First-principles data

| Formula | Symmetry | experiment | Theory | Result |
|---|---|---|---|---|
| ordered Ga0.5Al1.5O3 | R32 | - | DFT (PBE) | crystal density 4.504 g/cm^3; average nearest-neighbour interatomic distance 1.894 Å; lattice parameter a 4.875 Å; c 26.51 Å |
| Na3As | P6_3/mmc | density 2.36 g/cm³, a = 5.1 Å (hP8) | DFT (PBE) | crystal density 2.352 g/cm^3; average nearest-neighbour interatomic distance 2.963 Å; lattice parameter a 5.090 Å; c 9.057 Å; mean bond length between the As site and its 11 nearest neighbours 3.154 Å |